Sr2ZnAl3 (001) surface [Cm] by PBEsol → E_surf 0.6 J m-2
TiFe14Si [Cmmm], (111) surface by r2SCAN → E_surf 2.4 J m-2
ScTi2N2 [C2/m], (101) surface by r2SCAN → E_surf 1.8 J m-2
RbSmSe4 (001) surface [P4/nbm] by r2SCAN+rVV10 → E_surf 0.4 J m-2
Ba2SiSe4 (010) surface [P21/m] by r2SCAN → E_surf 0.3 J m-2
KCuHfS3 [Cmcm], (010) surface by r2SCAN → E_surf 0.3 J m-2
indium sulfoiodide (InSI) [P21/c], (21-1) facet by r2SCAN (remark: perhaps lowered by a distortion) → E_surf 0.1 J m-2
Mn3Fe3(PO4)4 [P21], (10-1) surface by r2SCAN → E_surf 0.7 J m-2
NbMo4 (10-11) surface [R-3m] by r2SCAN → E_surf 3.3 J m-2
CsHoTe2 (0001) surface [P63/mmc] by r2SCAN+rVV10 → E_surf 0.5 J m-2
6H-BaFeO3 (10-13) surface by r2SCAN → E_surf 1.0 J m-2
Ba2Bi3 [Immm], (110) surface by r2SCAN+rVV10 → E_surf 0.5 J m-2
CaCu2Al3 (11-21) surface [P6/mmm] by r2SCAN → E_surf 1.3 J m-2
Li2SiSe3 (010) surface [Cc] by r2SCAN+rVV10 → E_surf 0.5 J m-2
BaSr2Ga4 (017) surface [Immm] by r2SCAN → E_surf 0.6 J m-2
Sr3Nb2O8 (11-23) surface [R-3] by r2SCAN+rVV10 → E_surf 0.8 J m-2
Ga4GeS4 (100) surface [Pa-3] by r2SCAN → E_surf 0.7 J m-2
Sc5Ga2Sb (001) surface [Cmcm] by r2SCAN+rVV10 → E_surf 1.4 J m-2
BaCdGa3 [I-4m2], (112) surface by r2SCAN → E_surf 0.7 J m-2
Ga2Al4O9 (01-12) surface [P-3c1] by r2SCAN → E_surf 1.8 J m-2
Cr3AlB4 (111) surface [Pmmm] by r2SCAN → E_surf 2.4 J m-2
MgHg3Se4 (100) surface [P-43m] by r2SCAN+rVV10 (remark: may be polar) → E_surf 1.3 J m-2
Na2FeAlSi4O12 [C2], (100) surface by r2SCAN+U → E_surf 1.4 J m-2
Hf2AlN MAX phase [P63/mmc], (10-12) surface by r2SCAN → E_surf 2.0 J m-2
SmMnSi2 (061) surface [Cmcm] by r2SCAN → E_surf 1.2 J m-2
Fe3GaGe2 [P6/mmm], (0001) surface by r2SCAN → E_surf 1.6 J m-2
MnSbSe2Cl (20-3) surface [C2/m] by r2SCAN → E_surf 0.2 J m-2
BaSr3Zr4O12 (10-1) surface [Pm] by r2SCAN → E_surf 1.2 J m-2
ScNiAl2 (021) surface [Cmcm], no spin by r2SCAN → E_surf 1.8 J m-2
CaV4O6 (001) surface [Cmcm] by r2SCAN → E_surf 1.6 J m-2
Y6TeO12 (21-31) surface [R-3] by r2SCAN → E_surf 1.2 J m-2
cubic stannic oxide (311) surface [Pa-3] by r2SCAN → E_surf 1.6 J m-2